First-principles data

K2PdF3Cl [Amm2], substitutional Ag on the Pd site (AgPd), substitution level 1/4 by WC (remark: doubtful: it includes the strain energy of another functional's geometry) -> substitutional energy 0.65 eV
Tl5Te3 [I4/mcm], substitutional Se on the Te site (SeTe) (10-fold site), substitution level 1/12 by DFT (PBEsol) -> substitutional energy 0.00 eV
Sn3SeTe2 [P-3m1], substitutional P on the Se site (PSe), substitution level 1/4 by DFT-LDA (remark: doubtful: it includes the strain energy of another functional's geometry) -> substitutional energy 0.89 eV
Fe2TlSe2 [I4/mmm], substitutional Co on the Fe site (CoFe), substitution level 1/10 by WC (remark: doubtful: it includes the strain energy of another functional's geometry) -> substitutional energy 0.25 eV